First-principles data

LiSrAsS4 (space group I-4), (100) surface
functional: HSE06, with the vacuum from r2SCAN+rVV10
ionisation energy by HSE06 at the most stable face: 6.34 eV
electron affinity by HSE06: 4.26 eV

ZrS2Cl2(001) slab (space group C2/m)
functional: HSE06, with the vacuum from r2SCAN+rVV10
ionisation energy by HSE06 at the most stable face: 6.70 eV
electron affinity by HSE06: 4.43 eV

Ra2Ca2Bi2O(001) slab (space group I4/mmm)
functional: HSE06, with the vacuum from r2SCAN+rVV10
ionisation energy by HSE06 at the most stable face: 2.72 eV
electron affinity by HSE06: 1.80 eV

CdSc2Se4(100) slab (space group Fd-3m)
functional: HSE06, with the vacuum from r2SCAN+rVV10
ionisation energy by HSE06 at the most stable face: 6.03 eV
electron affinity by HSE06: 4.72 eV

magnesium gallium selenide (MgGa2Se4) (space group P-3m1), (0001) facet
functional: HSE06, with the vacuum from r2SCAN+rVV10
ionisation energy by HSE06 at the most stable face: 5.59 eV
electron affinity by HSE06: 4.21 eV

indium oxychloride (InOCl) (space group Pmmn), (001) facet
functional: HSE06, with the vacuum from r2SCAN+rVV10
ionisation energy by HSE06 at the most stable face: 8.73 eV
electron affinity by HSE06: 4.72 eV